DFT results

Calculations on Tl2Cs4O (space group R-3m, no. 166) with r2SCAN (remark: the magnetic order is undecided) yield a total magnetic moment per atom of 0.10 μB per atom. Calculations on PbZr3N (space group Cmcm, no. 63) with r2SCAN yield a total magnetic moment per atom of 0.00 μB per atom. Calculations on In2BeCd4Te8 (space group I-4m2, no. 119) with r2SCAN+rVV10 yield a total magnetic moment per atom of 0.00 μB per atom. Calculations on HgGa2Se2 (space group R-3m) with rev-vdW-DF2 yield a total magnetic moment per atom of 0.00 μB per atom. Calculations on InMg2AgSe4 (space group Pmn21, no. 31) with r2SCAN yield a total magnetic moment per atom of 0.00 μB per atom. Calculations on Rb2Te3 (space group Pnma) with r2SCAN+rVV10 yield a total magnetic moment per atom of 0.00 μB per atom. Calculations on V2GeN (space group P63/mmc, no. 194) with r2SCAN yield a total magnetic moment per atom of 0.00 μB per atom. Calculations on HgAg2SiO4 (space group Fmm2, no. 42) with r2SCAN+rVV10 yield a total magnetic moment per atom of 0.00 μB per atom. With r2SCAN, we obtain for ordered Ba0.5Ca0.5Cd2 (space group P6/mmm, no. 191) a total magnetic moment per atom of 0.00 μB per atom. Calculations on GaMnV6 (space group P4/mmm, no. 123) with r2SCAN yield a total magnetic moment per atom of 0.16 μB per atom. With r2SCAN+U, we obtain for lithium vanadium fluorophosphate (space group P-1, no. 2) (remark: the magnetic order is undecided) a total magnetic moment per atom of 0.25 μB per atom. Calculations on CsHgTl (space group Pnma) with r2SCAN yield a total magnetic moment per atom of 0.00 μB per atom. With r2SCAN, we obtain for ThRe2Al10 (space group Cmcm) a total magnetic moment per atom of 0.00 μB per atom. With r2SCAN+rVV10, we obtain for rock-salt LaSe (space group Fm-3m) a total magnetic moment per atom of 0.00 μB per atom. Calculations on Zn2HgMgSe4 (space group I-4, no. 82) with r2SCAN yield a total magnetic moment per atom of 0.00 μB per atom. Calculations on Fe2Bi5O12 (space group C2/m, no. 12) with r2SCAN yield a total magnetic moment per atom of 0.00 μB per atom. Calculations on ordered Ga0.5Al1.5O3 (space group P-1, no. 2) with HSE06 yield a total magnetic moment per atom of 0.00 μB per atom. With rev-vdW-DF2, we obtain for smithsonite (zinc carbonate) a total magnetic moment per atom of 0.00 μB per atom. With r2SCAN+rVV10, we obtain for Zn2GeTe4 (space group I-42m, no. 121) a total magnetic moment per atom of 0.00 μB per atom. With rev-vdW-DF2, we obtain for AlInZr (space group I41/amd, no. 141) a total magnetic moment per atom of 0.00 μB per atom. Calculations on NiAs-type titanium(II) sulfide with PBEsol yield a total magnetic moment per atom of 0.00 μB per atom. Calculations on Mn5GeB2 (space group I4/mcm, no. 140) with r2SCAN yield a total magnetic moment per atom of 1.33 μB per atom. Calculations on SnAg2Te2S (space group Cmc21, no. 36) with r2SCAN+rVV10 yield a total magnetic moment per atom of 0.00 μB per atom. With r2SCAN+rVV10, we obtain for elpasolite K2NaScF6 (space group Fm-3m) a total magnetic moment per atom of 0.00 μB per atom. With r2SCAN, we obtain for Nb7LaO12 (space group P21/c, no. 14) a total magnetic moment per atom of 0.00 μB per atom. With r2SCAN, we obtain for NiAs-type iron monoantimonide a total magnetic moment per atom of 0.00 μB per atom. With r2SCAN, we obtain for NiSr2Si (space group R3m, no. 160) (remark: the magnetic order is undecided) a total magnetic moment per atom of 0.03 μB per atom. Calculations on tetragonal copper cadmium germanium selenide with r2SCAN+rVV10 yield a total magnetic moment per atom of 0.00 μB per atom. Calculations on LaScPt2Ge2 (space group P-3m1) with r2SCAN yield a total magnetic moment per atom of 0.00 μB per atom. Calculations on Sc4SbTe3 (space group I4/mmm, no. 139) with vdW-DF3-opt2 yield a total magnetic moment per atom of 0.00 μB per atom. Experiment gives YNi3 (R-3m) a saturation moment per atom of 0.03 μB (magnetic measurement). With r2SCAN, we obtain for YNi3 (space group R-3m) a total magnetic moment per atom of 0.17 μB per atom. Calculations on HgCu2GeTe2S2 (space group C2, no. 5) with r2SCAN yield a total magnetic moment per atom of 0.00 μB per atom.